When the ligand transfer F* + SiHCl(CH3)2 → H* + SiFCl(CH3)2, which hands H to a top Ga atom (originally bonded to 3 F and 2 O) on (010) surface of fluorinated β-Ga₂O₃, 11.6 F atoms/nm² (cell area 1.37 nm²) is calculated with rev-vdW-DF2//r2SCAN+rVV10 (remark: not checked against measurements; the surface is metastable, as it has a lower form), the energy of the most strongly bound state found relative to the separated reactants is -1.67 eV and the reaction energy from the most strongly bound state found to the separated products is 0.90 eV.
We ran r2SCAN+rVV10 on the ligand transfer F* + AlCl(CH3)2 → Cl* + AlF(CH3)2, which hands Cl to a top Zr atom (originally bonded to 6 F) on (100) crystal plane of beta-phase ZrF₄, as a surface (cell area 1.54 nm²) (remark: not checked against measurements) and found that its energy of the most strongly bound state found relative to the separated reactants is -2.00 eV and its reaction energy from the most strongly bound state found to the separated products is 2.04 eV.
When the ligand transfer F* + BBr3 → Br* + BFBr2, which hands Br to a top Hf atom (originally bonded to 6 F) on HfF₄ in the amorphous phase (cell area 1.39 nm²) is calculated with r2SCAN+rVV10 (remark: not checked against measurements; one site of one small amorphous model), the energy of the most strongly bound state found relative to the separated reactants is -0.99 eV and the reaction energy from the most strongly bound state found to the separated products is 0.52 eV.
We ran rev-vdW-DF2//r2SCAN+rVV10 on the ligand transfer F* + NbCl5 → Cl* + NbFCl4, which hands Cl to a top Hf atom (originally bonded to 5 F and 3 O) on fluorinated (1̄11) surface of monoclinic HfO₂ with 18.3 F atoms per nm² (cell area 1.31 nm²) (remark: not checked against measurements; the starting site has a lower form; the surface is metastable, as it has a lower form) and found that its energy of the most strongly bound state found relative to the separated reactants is -0.93 eV.
We ran ωB97M-V//r2SCAN+rVV10 on the ligand transfer F* + Al(NMe2)3 → NMe2* + AlF(NMe2)2, which hands NMe2 to the added Al atom (originally bonded to 5 F) on α-AlF₃(011̄2) with one extra AlF₃ formula unit (cell area 1.92 nm²) (remark: not checked against measurements) and found that its energy of the most strongly bound state found relative to the separated reactants is -3.00 eV.
When the ligand transfer F* + SiHCl(CH3)2 → Cl* + SiHF(CH3)2, which hands Cl to a top Ga atom (originally bonded to 5 F) on GaF₃(011̄2) (5-fold-coordinated site) (cell area 2.01 nm²) is calculated with RPBE//r2SCAN+rVV10 (remark: not checked against measurements), the energy of the most strongly bound state found relative to the separated reactants is -0.83 eV.